{"formula": "clean copper (100) surface", "case": "ordered monolayer of the thiol C4H10S (R-SH → RS* + ½ H2, R = butyl), molecular coverage 3.94 nm⁻², 1 per periodic cell", "xc": "rev-vdW-DF2", "remark": "without the metal adatoms that real thiolates bind", "no. of gauche bonds in tails [per cell]": 0, "average number of molecule–surface bonds [per molecule]": 4, "average S(molecule)–Cu(surface) bond distance [Å]": 2.38}
{"formula": "face-centered cubic iridium", "case": "Zn_Ir", "xc": "r²SCAN", "remark": "the same calculation in PBEsol missed its lab check", "diagonal component of the isotropic elastic dipole tensor, P_11 = P_22 = P_33 (positive for lattice expansion) [eV]": -1.4}
{"formula": "SiO2 on Si(001) under 1.5% biaxial tension", "case": "Si atom (bonded to 4 O at 1.53 to 1.70 Å; 1.5 Å from the defect's centre; 4.0 Å into the amorphous SiO2 from the interface) at an O dangling bond (backed by one Si) (charge -1; 5.5 Å into the amorphous SiO2 from the interface) in a stack", "xc": "r²SCAN ΔSCF on HSE06 geometries", "remark": "atoms' shifts narrowly missed their lab check; one small model of the interface; the frozen core made Si's shifts 12% too large in test molecules", "Si 2p core-level shift relative to the same atom in the defect-free structure [eV]": -2.66}
{"formula": "removal of one bromine atom from an isolated InFBr2 molecule to leave InFBr", "xc": "PBE0-D3(BJ)//ωB97X-D3(BJ)", "remark": "not checked against measurements", "energy required to break the bond at T = 0 K [eV]": 3.09}
{"formula": "gas-phase dissociative electron attachment e⁻ + Et2S2 → CH3CH2SS⁻ + C2H5", "case": "parent molecule: diethyl disulfide", "xc": "ωB97M-V//ωB97X-D3(BJ)", "remark": "not checked against measurements", "thermodynamic threshold (T = 0 K) [eV]": 0.75}
{"formula": "antipolar orthorhombic Pbca Hf0.5Zr0.5O2 with an yttrium cation fraction of 6.25% and a compensating oxygen-vacancy concentration of 1.56% of O sites", "case": "in-plane cell vectors of the polar phase's (001) plane scaled by -3% biaxial strain, own orientation of lowest energy, one special quasi-random Hf15Zr15Y2O63 cell", "xc": "r²SCAN+rVV10", "mean Bader charge on Y atoms [e]": 2.23, "mean Bader charge on Hf atoms [e]": 2.72, "mean Bader charge on Zr atoms [e]": 2.68, "mean Bader charge on O atoms [e]": -1.36}
{"formula": "bare Ru(0001) surface", "case": "O atom (bonded to C, and to Ru of the surface) of intact adsorbed tBuCOOH, adsorbate coverage of 0.99 per nm²", "xc": "RPBE ΔSCF on r²SCAN+rVV10 geometries", "remark": "its lab check passed, but had no case like this", "O 1s XPS peak position on a Fermi-referenced binding-energy scale calibrated with one measured line [eV]": 532.09}
{"formula": "wurtzite aluminum nitride", "sg": "P63mc", "case": "Ge_Al, charge -1, atom: Al with 5 N at 1.95 to 2.05 Å, 4.7 Å from the defect", "xc": "HSE06 ΔSCF on r²SCAN geometries", "remark": "such values missed their lab check, which had only other elements", "Al 2p core-level binding energy shift from the defect-free crystal [eV]": -0.77}
{"formula": "low-density amorphous InGaZnO4 (5.24 g/cm³)", "case": "Zn atom (neighbours O at 1.88, 1.90 and 1.91 Å; nearest metal Zn at 2.79 Å; 2.65 Å from the defect) at an O vacancy (charge +2; the missing O was bonded to 1 In, 1 Ga and 1 Zn; nearest metals In at 2.2 Å, Zn at 2.7 Å, Ga at 2.8 Å, Zn at 3.0 Å and Zn at 3.2 Å)", "xc": "r²SCAN ΔSCF", "remark": "not checked against measurements; a learned potential made the glass; without the cell's charged background, about 0.2 eV higher per unit of positive charge", "Zn 2p BE shift vs. mean Zn BE of the defect-free film [eV]": 0.24}
{"formula": "monoclinic zirconia", "sg": "P21/c", "case": "Zr_i, charge +2, atom: Zr with 7 O at 2.12 to 2.48 Å and 2 Zr at 2.56 to 2.82 Å, part of the defect", "xc": "r²SCAN", "ground-state q_Bader(Zr) [e]": 1.97, "Zr Bader charge variation ΔQ with respect to the perfect lattice [e]": -0.69}
{"formula": "TiN (100), bare", "case": "bis(tert-butylimido)bis(dimethylamido)molybdenum adsorbed on a full inhibitor layer of bis(dimethylamino)dimethylsilane (bound by SiMe2(NMe2)2 → SiC4H12N* + C2H6N*; 1.1 per nm²), less one molecule per cell,, 1.78 nm² supercell, gas pressure 10 Pa", "xc": "transition-state theory on rev-vdW-DF2//r²SCAN+rVV10", "remark": "not checked against measurements; with estimated vibrations", "log10 of the fractional coverage of physisorbed or chemisorbed intact molecules in equilibrium with the gas at 250 °C, not counting reactions": 0.0}
{"formula": "the aqueous equilibrium [MoO2(OH)2(H2O)] + C6H5NO2 ⇌ [MoO2(C6H4NO2)(OH)(H2O)] + H2O", "case": "ligand, in any protonation state: picolinate", "xc": "LC-ωPBE-D3(BJ)/SMD//B3LYP-D4 with no outer waters", "remark": "not checked against measurements, and ωB97M-V/SMD's mean absolute error on binding constants is 8.1 log units", "log K_eq at 25 °C": 5.6}
{"formula": "diamond cubic silicon", "case": "O_i–Te_Si center, charge +1, Cs symmetry, local vibrational mode: the 2nd highest of 2, mostly of atoms other than the defect's O", "xc": "r²SCAN", "ν_harm(¹⁸O) − ν_harm(¹⁶O) for isotopic substitution of the defect O [cm-1]": -1.9}
{"formula": "the reaction Cu(acac)2(g) + 2 [AlI3]2(g) + 4 H2(g) → CuAl2(s) + 2 Al(acac)I2(g) + 8 HI(g)", "case": "acac: acetylacetonate", "xc": "RPBE//rev-vdW-DF2", "remark": "this method missed its lab check, putting depositions too far uphill", "electronic energy of reaction [eV]": 3.14, "reaction free energy at 200 °C with each gas at 1 bar [eV]": 0.76, "reaction free energy at 300 °C with each gas at 1 bar [eV]": 0.32, "reaction free energy at 400 °C with each gas at 1 bar [eV]": -0.11}
{"formula": "unsupported monoclinic θ-Al2O3(100) film (C2/m, 6 cation layers)", "case": "indices based on a 11.8 × 2.9 × 5.6 Å unit cell, 2×1 supercell, coverage of 1 H2O per 33 Å² on each side", "xc": "r²SCAN+rVV10", "remark": "the same calculation in HSE06 missed its lab check; sensitive to the arrangement of H; the k-mesh can miss a band edge", "IP (bulk VBM, average of both sides) [eV]": 5.76}
{"formula": "first transition state in the aqueous cleavage of the Si-N bond of Si(NH2)2(OH)-N(SiH3)2 (a cluster model of silicon nitride) by HF with H3O⁺", "case": "3 further explicit waters, etchant at 1 mol/L, its parts already together, associative path; at this point: Si-F forms and H transfer", "xc": "ωB97M-V/SMD//B3LYP-D4", "Wiberg bond index of the Si–N bond to the leaving group": 0.75, "central Si atomic charge (IAO) [e]": 1.79, "charge of the departing N atom in the intrinsic atomic orbital basis [e]": -1.33, "Si-F Wiberg bond order (forming bond)": 0.14}
{"formula": "amorphous InGaZnO_x (In/Ga/Zn molar ratio 2/2/1)", "case": "O atom (bonded to 1 In and 2 Ga at 1.84 to 2.14 Å), quenched sample no. 8, free of defects", "xc": "r²SCAN with semicore states", "remark": "such values missed their lab check; a learned potential made the glass", "¹⁷O quadrupolar coupling constant C_Q [MHz]": 6.39}
{"formula": "the aqueous cleavage of the Si-C bond of Si(OH)3-CH2OH (a cluster model of a low-k film, as made or after a plasma) by HF", "case": "3 further explicit waters, etchant at 1 mol/L, associative path", "xc": "PBE0-D3(BJ)/SMD//B3LYP-D4", "remark": "this method missed its lab check", "Gibbs free energy of activation ΔG‡ at 25 °C for the greatest climb from the reactants or any previously reached minimum [kJ/mol]": 147.4, "log10 k (Eyring, per bond, k in s⁻¹, 25 °C, 1 M etchant)": -13.0}
{"formula": "amorphous SiN:H containing 20 at.% hydrogen (modeled as Si44N62H26)", "case": "reaction Si-H + H2 → Si-H + H2 of one molecule with one Si-H bond, at one 1.48 Å bond picked as typical, with the attacked Si bonded to 1 H and 3 N, and the leaving H to 1 Si, at the transition state", "xc": "r²SCAN+rVV10", "remark": "the glass is a bond-switching model; other bonds change too", "net Bader charge of the silicon atom under attack [e]": 3.07, "Bader charge of the leaving hydrogen [e]": -0.35, "QTAIM charge of the molecule's attacking H atom [e]": -0.50, "net Bader charge on the transferring H [e]": 0.07}
{"formula": "SiO2 on pseudomorphic Si0.75Ge0.25(001) with the in-plane lattice constant of Si", "case": "Si dangling bond (backed by two Si and one Ge, a centre of the Pb family) near the interface, 0.9 Å into the Si0.75Ge0.25 from interface 1, total charge +1, reaction: Si-H + H in a bond of the channel → bare Si + H2", "xc": "HSE", "remark": "one path at one site in one model; the reactants have a lower arrangement; this method missed its lab check", "forward activation energy [eV]": 0.90, "reaction energy, ΔE [eV]": 0.29}
{"formula": "Mo(CO)6 adsorbed on the clean W(110) surface", "case": "undissociated, 0.88 molecules/nm²", "xc": "r²SCAN+rVV10", "remark": "this method missed its lab check; at best metastable, as a reacted form is lower in r2SCAN+rVV10", "adsorption energy E_ads (negative = exothermic) [eV]": -5.16}
{"formula": "β-phase Si3N4(0001) with 6.0 NH2 and 6.0 NH per square nanometre and H2S adsorbed on it", "case": "undissociated, 0.67 molecules/nm²", "xc": "HSE06-D3//r²SCAN+rVV10", "remark": "not checked against measurements", "adsorption energy E_ads (negative = exothermic) [eV]": -0.36}
{"formula": "Dy2O3", "sg": "Ia-3", "case": "W on Dy's site, on the 8a site with 6 O neighbours at a mean 2.28 Å, with the pure elements as reservoirs", "xc": "HSE", "remark": "a hybrid suits this metal reservoir poorly; the guest's 4f shell is frozen; not checked against measurements", "formation energy with the Fermi level at midgap [eV]": 4.25, "defect charge state q (E_F at midgap) [e]": 2, "E_form at the VBM (q = +3) [eV]": -3.93, "E_form at the VBM (q = +2) [eV]": -1.22, "E_form at the VBM (q = +1) [eV]": 2.31, "E_form at the VBM (q = 0) [eV]": 6.45}
{"formula": "otherwise clean Ge(001)-(2×1) surface", "case": "reaction H* + H* → H2(g) (recombinative desorption) at neighbouring atoms of two dimers in one row (Ge-H and Si-H), surface cell area 2.56 nm²", "xc": "r²SCAN+rVV10", "ΔZPE‡ [eV]": -0.11, "ΔE_ZPE of the reaction, with the products at infinite separation [eV]": -0.14}